Computed values

crystal & symmetry & system & method & remark & valence band maximum below the vacuum level [eV] \\
\hline
hafnium silicate (010) & Cmmm & 6.6 Å slab & HSE06@PBE & - & 8.57 \\
rock-salt YN & Fm-3m & (001) surface, 12.3 Å film & PBE & - & 3.22 \\
calcium magnesium silicide (001) & Pnma & 4.1 Å slab & HSE06 & - & 2.79 \\
W4Se7S & R3m & sheet, 1 layer & r²SCAN+D3(BJ) & doubtful & 5.29 \\
CaV2O6 & C2/m & (110) surface, 13.8 Å film & PBEsol & - & 7.26 \\
c-silicon (001) & - & H-terminated 5.5 Å slab & WC & - & 5.37 \\
ordered Ge₀.₅Si₀.₅O₂ (100) & P4̄2₁m & 4.4 Å slab & HSE06@PBE & - & 9.25 \\
aluminum arsenide & - & thin film exposing the (110) face, ~12 Å thick, outermost As replaced by P & PBE & - & 5.38 \\